We ran revPBE on an Au substitutional on Mg (site 1 of 2) in Al1 Mg2 Nb1 O6 in R3, rhombohedral (25% Au) and found that its total magnetization of the cell is 1 μ_B and its maximum local spin moment is 0.418 μ_B.